Ti2LiAl3 (Cmmm), on the lattice of Ti2ZnAl3 | PBEsol | intrinsic resistivity at 300 K: 20.2 μΩ cm
Al5 Cu1 Ti2 (Cmmm) | PBEsol | intrinsic resistivity at 300 K: 9.7 μΩ cm
Al5 Mo1 Nb1 Pt1 (Pmm2) | r²SCAN | intrinsic resistivity at 300 K: 55.2 μΩ cm
Ge2 Ru6 Si1 (P6̄) | r²SCAN | intrinsic resistivity at 300 K: 146.4 μΩ cm